First-principles data

With GGA-PBEsol, we obtain for YNbO4 (P21, No. 4) (-2% biaxial strain in the (001) plane) an electron band mass of 1.51 m_0.
Calculations on GeSi7 (R3, No. 146) (+3.38% shear strain between [1-100] and [0001]) with GFN1-xTB (tight binding) yield a D(E) averaged from about 0.2 eV below to about 0.2 eV above EF of 0.125 states/eV per atom, a total energy per atom referenced to zero strain of 3.379 meV atom⁻¹ and a σ_shear of 1.532 GPa.
Calculations on VO2 (I4/m, No. 87) (at 15 GPa) with GGA-PBEsol (remark: doubtful: the average over energy may be far from the value at the Fermi level itself, and can even change the other way) yield a D(E) averaged from about 0.4 eV below to about 0.4 eV above EF of 0.465 states/eV per atom and a DOS spin polarization near EF of 65.54 %.
Calculations on CsCl-type RuAl (-0.75% biaxial strain in the (111) plane) with GGA-PBEsol yield a lowest optical-branch frequency at the BZ center (negative for an imaginary mode) of 317.8 cm-1.
Calculations on trigonal Te (+2% biaxial strain in the (0001) plane, other dimensions held) with r²SCAN yield a total energy per atom referenced to zero strain of 2.057 meV atom⁻¹ and an average in-plane stress (tensile positive) of 0.460 GPa.
Calculations on CuSnF6 (R-3, No. 148) (+1% uniaxial strain along [0001]) with GGA-PBE yield a magnetic moment of 0.12 μB per atom.
With MACE-MPA-0 (machine-learned potential), we obtain for Pb2YNbO6 (Fm-3m) a lowest optical-branch frequency at the BZ center (negative for an imaginary mode) of -190.4 cm-1.
Calculations on Mn2STe (R-3m, No. 166) (-2.4% uniaxial strain along [0001]) with GGA-PBEsol yield an average volume per atom of 17.7 A^3/atom.